First-principles data

## amorphous Ga-Zn oxide (Ga:Zn = 1:2), O atom (bonded to 1 Ga and 3 Zn at 1.85 to 2.10 Å) (the highest in coupling of 3 such), defect-free, quenched sample 7
DFT (r2SCAN) results
remark: such values missed their lab check; a learned potential made the glass
¹⁷O quadrupole coupling constant (C_Q): 2.86 MHz
electric-field-gradient (EFG) asymmetry η: 0.86

## zinc-blende GaAs (F-43m), Se on As's site next to Si on As's site, charge 0, Cs symmetry, local vibrational mode: the 3rd highest of 3, mainly a stretch of Ga-Si
PBEsol at r2SCAN's lattice results
harmonic frequency calculated in the 64-atom host supercell with one k-point: 369 cm-1

## ZrSiO4 (I41/amd), P on Si's site, net spin 0 μB at charge +1 and 1 μB at charge 0
HISS results
remark: one charge is never the lowest (negative U)
mass-weighted structural difference ΔQ = (Σ m<sub>i</sub> ΔR_i²)^½ between charge states +1 and 0: 1.36 amu^½ Å
largest atomic displacement between the +1 and 0 charge states: 0.09 Å

## amorphous In-Ga-Zn oxide (In:Ga:Zn = 4:1:1), O atom (bonded to 1 In, 1 Ga and 1 Zn; to 2 In, 1 Ga and 1 Zn without the defect; 2.71 Å from the defect) at interstitial H (charge -1; as a hydroxyl; nearest metals Ga at 2.5 Å, Ga at 2.5 Å, In at 2.6 Å, In at 2.7 Å and In at 2.8 Å)
LAK on r2SCAN geometries results
remark: such values missed their lab check; a learned potential made the glass; the structure isn't a minimum in HSE06; metals trap two of the electrons, and in HSE06 such forms are almost never as stable as charge +1
¹⁷O quadrupole coupling constant (C_Q): 3.44 MHz

## bare Pt(111) surface, surface Pt atom (bonded to 9 Pt, and to Cl of the adsorbate; level with the adsorbate-free surface's top heavy atom; one of 4 alike) beside the adsorbed product of the step AlCl3 → AlCl2* + Cl*, adsorption density 0.94 nm⁻²
r2SCAN+rVV10 results
remark: the program warned about the relaxation's electronic state; the product may have lower forms
Pt-Pt bond length (min): 2.68 Å
max. Pt-Pt bond distance: 3.01 Å
d(Pt–Cl_ads): 2.48 Å

## amorphous In-Zn oxide (In:Zn = 1:5), Zn atom (bonded to 4 O; 3.64 Å from the defect) at interstitial H (charge -1; as a hydroxyl; nearest metals Zn at 2.4 Å, Zn at 2.4 Å, Zn at 2.6 Å, Zn at 2.8 Å and In at 2.9 Å)
DFT (r2SCAN) results
remark: not checked against measurements; a learned potential made the glass; it may ionize in a larger cell; metals trap two of the electrons, and in HSE06 such forms are almost never as stable as charge +1; without the cell's charged background, about 0.2 eV higher per unit of positive charge; with the core hole its sign may differ
initial-state zinc 1s core-electron binding energy minus its mean value in the film without defects: -0.32 eV
initial-state Zn 1s core-level binding energy shift relative to the same atom in the defect-free structure: -0.02 eV

## step MoO<sub>2</sub>Cl<sub>2</sub>* + Al* → MoO<sub>2</sub>Cl* + AlCl* on Mo(321) with a preadsorbed Al coverage of 5.4 nm⁻², surface cell area 1.11 nm²
harmonic transition-state theory on optB88-vdW//rev-vdW-DF2 results
remark: the same calculation in rev-vdW-DF2 missed its lab check on clean surfaces' barriers; it may split as it lands; may be too fast, as any rise to the separated fragments isn't counted
log10 of the forward rate constant in site⁻¹ s⁻¹ at 200 °C and unit coverages: 8.7
log10 of the forward rate constant in site⁻¹ s⁻¹ at 300 °C and unit coverages: 9.4
log10 of the forward rate constant in site⁻¹ s⁻¹ at 400 °C and unit coverages: 9.9

## diffusion of the pair of substitutional P and a vacancy on Si sites along the coincidence interface of tetragonal MoSi2(110) with N-terminated TiN(111), domain-matched at 4:9 surface unit cells, 0.1° twist, TiN carrying strains of 0.9% and 0.6%
RPBE results
remark: the same calculation in r2SCAN missed its lab check; an idealized interface
segregation energy referenced to the identical defect in bulk MoSi<sub>2</sub> (negative values favor segregation): -1.18 eV

## the gas-phase dissociative ionization e⁻ + Pt(MeCp)Me2(NH2) → Pt(MeCp)Me2⁺ + NH2 + 2 e⁻
PBE0-D3(BJ)//ωB97X-D3(BJ) results
remark: not checked against measurements
reaction threshold energy from thermochemistry at 0 K: 8.71 eV

## monoclinic HfO<sub>2</sub> (#14), Ta substitutional on Hf next to a N substitutional on O, charge +1, spin 1/2, on the O site with 3 Hf at a mean 2.08 Å, about C1 symmetry, nucleus: Hf with 6 O at 2.05 to 2.24 Å and 1 N at 2.16 Å, 2.16 Å from the atom with the most spin
PBEsol on HSE06 geometries results
remark: hardly checked against measurements for such a metal; this charge is never the stable one; the isotropic part lacks core polarization
Hf-177 isotropic HFCC: -15.8 MHz
dipolar ¹⁷⁷Hf hyperfine coupling constant T (A∥ = a<sub>iso</sub> + 2T): 1.04 MHz

## atomic C on the Si-terminated ZrSi2(021) surface, axes c < a < b, 1.6 C atoms/nm², most stable site
rev-vdW-DF2 results
remark: this method missed its lab check on pure metals
formation energy of adsorbed carbon from CH<sub>4</sub>(g) with 2 H<sub>2</sub>(g) as byproduct (negative means exothermic): 1.43 eV

## α-cristobalite SiO<sub>2</sub>(101) at 4.9 Si-H groups/nm², etch step (*O)3SiH + H2O(g) → (*O)2SiH(OH) + *OH (H2O breaking the Si-O back bond), 1.63 nm² surface cell
rev-vdW-DF2//r2SCAN+rVV10 results
remark: not checked against measurements
pre-reaction adsorption energy (negative = favorable): -0.22 eV
reaction energy from separated reactants to product: 0.55 eV
reaction energy at the most favourable site found (product relative to separated reactants): -0.02 eV

## 2H-WSe<sub>2</sub> (#194), interstitial H next to a Mo substitutional on W, 2H polytype, at the measured lattice, charge 0, C2v symmetry, local vibrational mode: the 2nd highest of 3
RPBE results
harmonic frequency calculated in the 72-atom host supercell with one k-point: 1002 cm-1

## phosphosilicate glass (PSG) with P:Si = 1:8 (Si<sub>32</sub>P<sub>4</sub>O<sub>74</sub> model), reaction P=O + H2 → P(H)-OH of one molecule with one P=O bond, one typical 1.45 Å bond, attacked P center with r_P–O = 1.45/1.55/1.58/1.58 Å, O of P=O coordinated by 1 P
PBE0-D3(BJ) on r2SCAN+rVV10 geometries results
remark: not checked against measurements; the glass is a bond-switching model
relative energy ΔE of the reactant complex (free gas + empty glass = 0): -0.14 eV

## the reaction Ir(Me-amd)(CO)* → Ir(Me-amd)* + CO* on Si-terminated IrSi(011) (axes b < a < c) precovered with 15.3 Si per nm², 1.57 nm² cell, Me-amd: N,N'-dimethylacetamidinate
RPBE//rev-vdW-DF2 results
remark: this method puts whole depositions too far uphill; the surface itself rearranges; the layer rearranges into a higher form than its reference, and a lower one may exist; the layer is metastable
reaction energy relative to isolated adsorbed species, without coadsorbate interactions: 0.49 eV

## Ru(Me-amd)2(CO)2 adsorbed on Ru(10-15) precovered with 5.9 NH per nm², 1.69 nm² cell, Me-amd: N,N'-dimethylacetamidinate
RPBE//rev-vdW-DF2 results
remark: the same calculation in rev-vdW-DF2 missed its lab check on clean surfaces; the layer rearranges into a higher form than its reference, and a lower one may exist; an adsorbed state may be short-lived; the search may have missed a lower arrangement of the layer
change in adsorption energy relative to the clean surface (positive = weaker binding): 3.19 eV

## La<sub>2</sub>O<sub>3</sub> (amorphous), reaction La-O + NH3 → La-NH2 + H-O of one molecule with one La-O bond, for one 2.36 Å bond chosen as representative, with 6 O around the La under attack and 4 La around the leaving O, at 100°, 120° and 133° to the bond
r2SCAN on r2SCAN+rVV10 geometries results
remark: the same calculation in r2SCAN+rVV10 missed its lab check on reaction energies; a learned potential made the glass; other bonds change too; the search is unsure in glasses with a metal; the attacked bond doesn't fully break
ΔE<sub>rxn</sub> (vs. free molecule + empty glass, negative = favourable): 0.67 eV

## Pca2₁ HfO<sub>2</sub> with 6.25% Sc on cation sites, compensated by vacancies on 1.56% of O sites, biaxially strained (+1%) (111) film, single Hf<sub>30</sub>Sc<sub>2</sub>O<sub>63</sub> SQS, coherent polarization reversal, O-crossing path through Pbcm (cation planes traversed)
DFT (PBEsol) results
remark: the same calculation in r2SCAN+rVV10 missed its lab check; real films switch at far lower fields
ideal coercive field from the steepest point of the switching energy profile, forward: 19.2 MV/cm
backward intrinsic coercive field (maximum-slope estimate from the switching path): 18.9 MV/cm

## ordered Ga<sub>0.75</sub>Al<sub>0.25</sub>P (#215), B substitutional on Al, atomically ordered alloy, growth limit most favourable to defect formation, boron and aluminum chemical potentials of -0.26 and -0.79 eV, respectively, measured from the elements
r2SCAN with HSE06 band edges results
remark: not checked against measurements
charge-state 0 formation energy (E<sub>F</sub> at the VB maximum): 1.22 eV
E<sub>form</sub> (E<sub>F</sub> at midgap): 1.22 eV

## bare Co(0001), surface Co atom (bonded to 9 Co, and to 2 Si of the adsorbate; 0.1 Å above the adsorbate-free surface's top heavy atom) beside intact adsorbed Si2H6, coverage 1.19 per nm²
r2SCAN on r2SCAN+rVV10 geometries results
remark: partly dissociated, with a bond stretched by over 18%; at best metastable, as a reacted form is lower
net Bader charge of the cobalt atom in the ground state: -0.36 e
Bader charge of Co with the core hole (hole charge included): -0.33 e
ground-state μ<sub>spin</sub>(Co): 1.33 μB
spin moment on the cobalt atom in the core-hole final state: 0.26 μB

## Cl-doped cubic ZnS (F-43m) with 3.12% of the S sites substituted (8.0×10²⁰ cm⁻³), periodic neutral impurities, r2SCAN lattice of the undoped host, spin-orbit coupling neglected
HSE06 on r2SCAN geometries results
remark: not checked against measurements
doping-induced valence band edge shift (aligned at the host cores): -0.068 eV
Bloch spectral weight of the VB edge: 97 %
Cl contribution to the valence band maximum: 0.6 %
shift of the conduction band minimum on doping, referenced to the host atomic cores: -0.169 eV
Bloch spectral weight of the CB edge: 99 %
CBM weight on Cl: 1.7 %

## Si, substitutional Zn dopant next to a substitutional Pt dopant, charge -1, spin 1/2, about Cs symmetry, nucleus: Si with 3 Si at 2.33 to 2.35 Å and 1 Zn at 2.35 Å, 3.9 Å from the atom with the most spin
hybrid DFT (HSE06) results
remark: sensitive to the k-mesh; rough, as it's sensitive to the k-mesh; the isotropic part lacks core polarization
eigenvalue of A(²⁹Si) closest to zero: -47.3 MHz
median-magnitude eigenvalue of A(²⁹Si): -48.0 MHz
silicon-29 hyperfine interaction along the principal axis of strongest coupling: -70.9 MHz

## Hf<sub>2</sub>Si (#140), Hf vacancy next to interstitial O
DFT (PBEsol) results
remark: not checked against measurements
ΔE<sub>f</sub> relative to the most stable O site (Hf-rich limit set by E<sub>f</sub> = 0 for a native defect): 4.46 eV
ΔE<sub>f</sub> relative to the most stable O site (Si-rich limit set by E<sub>f</sub> = 0 for a native defect): 2.44 eV
formation energy relative to the most stable O site, at the midpoint of the chemical potential range: 3.45 eV

## a-Al<sub>2</sub>O<sub>3</sub>/a-InGa<sub>3</sub>Zn<sub>2</sub>O<sub>8</sub> stack, O atom (bonded to 1 H at 0.96 Å, 1 Al at 1.88 Å and 1 Ga at 1.97 Å; bonded to the added H; 0.4 Å into the amorphous Al2O3 from the interface) at an O vacancy with added 2 H (charge +2; 0.9 Å into the amorphous InGa3Zn2O8 from the interface) in a stack
HSE06 ΔSCF results
remark: atoms' shifts narrowly missed their lab check; one small model of the interface; includes a wider rearrangement of the stack
ΔBE(O 1s) vs. the interior mean of defect-free amorphous Al<sub>2</sub>O<sub>3</sub>: 0.78 eV